At the HSE06 level, PbTi8O9 (R3m, No. 160) (small pair separation) shows a mean density of states in a window of roughly ±0.4 eV centred on E_F of 0.206 states/eV per atom.